DFT (r2SCAN) predicts that Au on Al's site in α-Al2O3 (R-3c) (charge -2) has a Bader charge of O (one atom 4.2 Å from the defect's centre) of -1.66 e.
r²SCAN+rVV10 gives monoclinic P21/c HfO2 co-doped with Sc (6.25%) and W (3.12%) on the cation sublattice (stress-free, one quasi-random Hf29Sc2WO64 cell) a mean Bader charge of Sc of 2.12 e, a mean Bader charge of Hf of 2.72 e, a mean Bader charge of W of 3.14 e and a mean Bader charge of O of -1.35 e.
r²SCAN ΔSCF gives a nearest-neighbor O_i–B_Ge pair in zinc-blende Si0.5Ge0.5 (an ordered alloy, charge -1, atom: Si with 1 B at 2.09 Å and 3 Ge at 2.39 to 2.44 Å, 2.1 Å from the defect) (remark: such values missed their lab check; one k-point can split like atoms by about 0.3 eV; the frozen core may make Si's shifts 10 to 20% too large) a core-level Si 2p binding-energy shift (relative to the perfect crystal) of -0.55 eV, an initial-state part of the Si 2p shift (relative to the perfect crystal) of -0.60 eV and a final-state (screening) part of the Si 2p shift (relative to the perfect crystal) of 0.05 eV.
DFT (r2SCAN) gives an In atom (neighbours O at 2.09, 2.10 and 2.13 Å; nearest metal Zn at 3.06 Å; 2.38 Å from the defect) with the most spin in its sphere at an O vacancy holding two H (charge +1; as one H on metal and a hydroxyl; the missing O was bonded to 2 In and 1 Ga; nearest metals Ga at 1.9 Å, In at 2.4 Å, In at 2.5 Å, Zn at 3.2 Å and Zn at 3.7 Å) in non-crystalline In–Ga–Zn oxide with [In]:[Ga]:[Zn] = 5:1:6 (remark: not checked against measurements; a learned potential made the glass; this method's Ga and In couplings were 30 to 70% too small in two measured radicals; the isotropic part lacks core polarization; this form is never the stable one in HSE06) an isotropic ¹¹⁵In hyperfine coupling of 6473 MHz, a principal ¹¹⁵In hyperfine value (smallest in size) of 6368 MHz, a principal ¹¹⁵In hyperfine value (middle in size) of 6371 MHz and a principal ¹¹⁵In hyperfine value (largest in size) of 6682 MHz.
B2GP-PLYP-D3(BJ)//ωB97X-D3(BJ) gives the gas-phase dissociative electron attachment e⁻ + InEt2(hmds) → InEt(hmds) + C2H5⁻ (hmds: bis(trimethylsilyl)amido) (remark: not checked against measurements) a thermochemical threshold energy at 0 K of 2.77 eV.
r²SCAN+rVV10 predicts that a free-standing (111) slab of monoclinic (P21/c) HfO2 with 2 cation layers (with 4 H2O taken up on each face per 49 Å² cell) (remark: not checked against measurements) has a mean bond length of O bound to 3 cations (at the surface) of 2.10 Å, a mean Bader charge of O bound to 3 cations (at the surface) of -1.31 e, a mean bond length of O bound to 4 cations (at the surface) of 2.18 Å, a mean Bader charge of O bound to 4 cations (at the surface) of -1.34 e, a mean bond length of OH bound to 1 cation (at the surface) of 2.11 Å and a mean Bader charge of OH bound to 1 cation (at the surface) of -0.69 e.
r²SCAN on HSE06 geometries predicts that the Pt_i defect in beta-N4Si3 (charge -1, spin 1/2, about C3h symmetry, nucleus: N with 3 Si at 1.73 to 1.74 Å, 5.42 Å from the atom with the most spin, mean of 6 alike) (remark: this charge is never the stable one) has a quadrupole coupling eQVzz/h of ¹⁴N of -2.35 MHz and a net spin on the atom (in its Voronoi cell) of 0.003 electrons.
HSE06-D3(BJ) on r²SCAN+rVV10 geometries predicts that one HF molecule on free-standing monolayer h-BN with a four-atom hole (one N and its three neighbours) whose 6 rim atoms are replaced by O (at the transition state for passing through) has a calculated gap between the filled and empty levels at Γ (in a periodic sheet of 68 atoms) of 5.86 eV.
r²SCAN ΔSCF on r²SCAN+rVV10 geometries gives a surface Ni atom (bonded to 4 Si, and to Xe of the adsorbate; 0.1 Å above the adsorbate-free surface's top heavy atom) beside reacted XeF2 (split into Xe (on Ni) and 2 × F (on Si)) on pristine (010) facet of Pnma NiSi (smallest lattice constant b) (coverage 0.89 per nm²) (remark: its lab check passed, but had no case like this; the thin slab distorts; the surface is metastable, as it has a lower form; its calibration, in a metal, may not carry over; other products may be lower) a core-level Ni 2p3/2 binding energy (from the Fermi level, calibrated to one measured line) of 852.86 eV.
hybrid DFT (HSE06) gives an O atom (bonded to 2 Si at 1.62 Å with an angle of 169°; 5.1 Å into the amorphous SiO2 from the interface) in a stack of SiO2 on diamond(111) (remark: one small model of the interface) an intrinsic-atomic-orbital (IAO) charge of O (ground state) of -0.92 e.
r²SCAN-D4//ωB97X-D3(BJ) gives the gas-phase insertion reaction of SiCl2 with MoF6 giving Mo(SiCl2F)F5 (remark: the same calculation in ωB97M-V missed its lab check on transition metals' reaction enthalpies; a species has a lower, rearranged form) a reaction enthalpy at 298 K of -175.0 kJ/mol.
LC-ωPBE-D3(BJ)/SMD//B3LYP-D4 predicts that the aqueous cleavage of the Si-Si bond of Si(SiH3)(PH2)(OH)-SiH3 (a cluster model of silicon with phosphorus) by water (3 further explicit waters, in pure water, associative path) (remark: this method missed its lab check; in ωB97M-V/SMD it lies below a neighboring minimum, so is no barrier from that side) has a Gibbs energy of the first transition state relative to the separated reactants (Si-O forms and 2 H transfers, 25 °C) of 96.9 kJ/mol.
RPBE//rev-vdW-DF2 predicts that the Mo2N(001) slab (β phase, Mo/N termination) with PH3 adsorbed (remark: the same calculation in rev-vdW-DF2 missed its lab check on binding energies) has a harmonic free energy of adsorption at 10 Pa (200 °C) of 0.44 eV, a harmonic free energy of adsorption at 10 Pa (300 °C) of 0.66 eV and a harmonic free energy of adsorption at 10 Pa (400 °C) of 0.87 eV.
PBEsol (partly with r²SCAN force constants) + T-matrix and Boltzmann transport predicts that the H_i defect in Si (charge +1, no free-carrier scattering, 1e20 defects/cm³, 300 K, relaxation-time approximation) (remark: the same calculation in r2SCAN missed its lab check on dopants that give free carriers; rough, as an atom is too loosely held to be harmonic; rough, as it relaxed to another structure than r2SCAN's; that move may be an artifact of one k-point; rough, as its distortion may be an artifact of one k-point) has a phonon frequency (below which 50% of the heat is carried) of 1.7 THz and a phonon mean free path (below which 50% of the heat is carried) of 1400 nm.
r²SCAN+rVV10 predicts that an isolated slab with 10 metal-atom layers built from bulk ferroelectric Pca21 ZrO2 in the (111) orientation (polar axis c, with 4 H2O taken up on each face and 1 × (H⁺ taken off on the positive face and H⁺ added on the negative face) per 46 Å² cell) (remark: not checked against measurements) has a surface stress along the cell's 7.17 Å edge (positive if tensile) of 1.25 N/m, a surface stress perpendicular to the cell's 7.17 Å edge (positive if tensile) of 0.78 N/m and a magnitude of the shear surface stress along the cell's 7.17 Å edge of 0.00 N/m.
optB88-vdW//rev-vdW-DF2 predicts that surface-bound AlH2(MeNC(Me)NMe) on Rh(111) (Me-amd: N,N'-dimethylacetamidinate) (remark: the same calculation in rev-vdW-DF2 missed its lab check on binding energies; a bond is so stretched that an adsorbate may be little more than its pieces; some starts fell apart, so it may be short-lived) has a harmonic free energy of adsorption at 10 Pa (200 °C) of -2.28 eV, a harmonic free energy of adsorption at 10 Pa (300 °C) of -2.03 eV and a harmonic free energy of adsorption at 10 Pa (400 °C) of -1.77 eV.
harmonic transition-state theory on optB88-vdW//rev-vdW-DF2 predicts that the elementary step AlH(CH3)* → AlH* + CH3* on θ-CuAl2(001) with Al termination (remark: the same calculation in rev-vdW-DF2 missed its lab check on barriers) has a log10 of the forward rate constant in s⁻¹ (200 °C) of 6.3, a log10 of the forward rate constant in s⁻¹ (300 °C) of 7.3, a log10 of the forward rate constant in s⁻¹ (400 °C) of 8.0 and a log10 of the backward rate constant in s⁻¹ (300 °C, per site at unit coverages) of 8.7.
rev-vdW-DF2 on r²SCAN+rVV10 geometries predicts that one Ni atom on freestanding single-layer h-BN with an isolated N monovacancy (remark: not checked against measurements; leaving the opening costs more) has a barrier to pass through the sheet from where it lands (from above) of 2.68 eV and a barrier to pass through the sheet from where it lands (from below) of 2.68 eV.
HSE06 on r²SCAN geometries gives a Zn atom (bonded to 4 O; 3.39 Å from the defect) at interstitial H (charge -1; as H on metal; nearest metals Zn at 1.7 Å, In at 2.0 Å, Zn at 2.5 Å, Ga at 3.1 Å and Zn at 3.1 Å) in non-crystalline In–Ga–Zn oxide with [In]:[Ga]:[Zn] = 1:1:2 (remark: such values missed their lab check; a learned potential made the glass; usually not the lowest form at this charge) a quadrupole coupling C_Q of ⁶⁷Zn of 30.3 MHz.
DFT (r2SCAN) gives an O atom (bonded to 2 In and 2 Zn; 2.34 Å from the defect) at interstitial H (charge -1; as H on metal; nearest metals Zn at 1.8 Å, In at 2.0 Å, In at 2.4 Å, Ga at 2.7 Å and Ga at 2.7 Å) in InGaZnO4 (amorphous, quench rate = 3 K/ps) (remark: such values missed their lab check; a learned potential made the glass; usually not the lowest form at this charge) a quadrupole coupling C_Q of ¹⁷O of 2.46 MHz and a field-gradient asymmetry η of 0.85.
DFT (r2SCAN) gives the O-site F dopant in a-In2O3 (charge -1, as a fluoride ion, with two electrons trapped near it, with F bonded to In at 2.10 Å, In at 2.20 Å) (remark: a learned potential made the glass; in a larger cell the conduction band may take its electrons) a highest harmonic wavenumber of the defect's atoms, with the host held of 417 cm-1 and a Bader charge of that F of -0.80 e.
LAK + Landauer transport predicts that the Cu (fcc)/Pt2Si (I4/mmm) interface in the (111)/(112) orientation (listed from the bottom up, matched at 16:4 surface cells, strained by up to 2.4%, each crystal's close-packed rows turned from the last one's by 10°) (remark: the same calculation in r2SCAN missed its lab check on sharp joins of pure metals; an idealized interface) has a specific resistance of 1.02 fΩ m², a mean electron reflection probability (incident from the lower Cu) of 57.6 %, a mean electron reflection probability (incident from the upper Pt2Si) of 38.9 % and a Landauer conductance per area of 0.4728 ×10¹⁵ S/m².
r²SCAN-D4//ωB97X-D3(BJ) predicts that gaseous GeHMeCl2 (name: dichloro(methyl)germane) (remark: not checked against measurements) has a vertical ionization energy of 10.45 eV, an adiabatic ionization energy of 10.34 eV, an adiabatic electron affinity of 0.91 eV and an anion vertical detachment energy of 2.81 eV.
PBEsol + Boltzmann transport with a constant mean free path predicts that monoclinic S3Ta (P21/m) (r2SCAN structure, axes b < a < c) (remark: the same calculation in r2SCAN missed its lab check; without dispersion, so weakly bound layers or chains may lie too far apart; a component's sign depends on the scattering that is assumed; so anisotropic that a polycrystal's value can lie far from the mean; numerically unsure, as it hardly conducts in one direction) has an ordinary weak-field Hall coefficient at 295 K (negative if electron-like) (averaged over directions) of -69.4 ×10⁻¹⁰ m³/C.